Computed values

La₂CaSe₄ (P2/m, no. 10) / TPSSh / calculated largest energy gap near the Fermi level: 1.911 eV / calculated energy of the lowest unoccupied state relative to the highest occupied state: 1.911 eV
AgCoBa₂N (P4/mmm, no. 123), Zn-on-Co substitution, 1 in 6 / HSE06 (remark: doubtful: it includes the strain energy of another functional's geometry) / substitutional energy: 0.30 eV
ZnCd₅Se₂Te₄ (P3m1, no. 156), Sb-on-Te substitution (site 2 of 4), 1 in 16 / LDA (remark: doubtful: the moment doesn't fit the electron count, so bands are partly filled on this k-mesh) / net μ_spin per cell: 0.526 μ_B / max. atomic spin moment ms: 0.094 μ_B
delafossite CoPtO₂, Ga-on-Pt substitution, 1 in 7 / r2SCAN+SOC / substitutional energy: -1.42 eV
Cu2ZnGeTe4 (I-42m), V substituting for Zn, 1 in 5 / HSE06 (remark: doubtful) / net μ_spin per cell: 1 μ_B
AuFe₂Hf₅ (I4/mcm, no. 140), neutral Fe-on-Au antisite defect, 32-atom cell, from the pure elements / PBEsol / formation energy: 1.40 eV
YMnGe (P4/nmm), (100) surface, 11.8 Å film / PBEsol+DMFT / largest long-lived d-shell local moment in the paramagnetic state: 2.622 μ_B / largest unscreened (instantaneous) d-shell local moment: 3.036 μ_B
Ga₂InSb₃ (C2, no. 5), Hg-on-In substitution, 1 in 6 / BEEF-vdW / DOS near EF (about ±0.4 eV): 0.390 states/eV per atom
ordered Si₂.₅Sn₁.₅C (Cm, no. 8), neutral Sn-on-Si antisite defect (next to 3 Si and 1 Sn), 30-atom cell / MS-B86bl / DOS near EF (about ±0.4 eV): 0.192 states/eV per atom
PbSnInFe₃ (Amm2, no. 38) / PBEsol / calculated bandgap energy: 0.00 eV
Zn₂Rh₅Ti (I4/mmm, no. 139), (100)-oriented surface, 5.9 Å film / LDA / WF: 4.86 eV
Al₅AgCoRu₃ (Cm, no. 8), neutral Ru-site vacancy (next to 1 Ag, 7 Al, 2 Co and 4 Ru), 30-atom cell, from the pure elements / PBEsol / formation energy: 1.85 eV
AgNiPd₆ (P4/mmm, no. 123) / HSEsol / DOS near EF (about ±0.4 eV): 0.470 states/eV per atom / electron spin polarization in an energy window around EF: -51.06 % / max. atomic spin moment ms: 1.431 μ_B
CoIr₃ (P6̄m2, no. 187), (112̄0)-oriented surface, 5.4 Å film / PBEsol+DMFT / largest long-lived d-shell local moment in the paramagnetic state: 1.411 μ_B / largest unscreened (instantaneous) d-shell local moment: 1.830 μ_B / quasiparticle mass renormalization: 2.109
Hf₃WScY₂N₈ (C2/m, no. 12) / r2SCAN / atomic volume: 12.7 Å³ per atom
NbTi₅ (Amm2, no. 38), (010)-oriented surface, 4.9 Å film / HSE06 (remark: doubtful: it includes the strain energy of another functional's geometry) / surface energy σ: 1.96 J/m2